Computed values

Boltzmann equation in PET-MAD, on a structure that the potential relaxed and DFT didn't gives ZnTiF6 (R-3, #148) (temperature: 300) an average lattice thermal conductivity at 300 K from the Boltzmann transport equation with a machine-learned potential of 3.02 W m⁻¹ K⁻¹, a MLIP-BTE lattice thermal conductivity κL in the best-conducting direction at 300 K of 3.59 W m⁻¹ K⁻¹, a smallest principal value of the MLIP-based BTE lattice thermal conductivity tensor at 300 K of 2.74 W m⁻¹ K⁻¹, a max/min LTC anisotropy at 300 K (MLIP-BTE) of 1.31, an average lattice thermal conductivity without isotope scattering at 300 K from the Boltzmann transport equation with a machine-learned interatomic potential of 3.03 W m⁻¹ K⁻¹ and a MLIP-BTE average phonon linewidth normalized by frequency at 300 K of 4.79 %.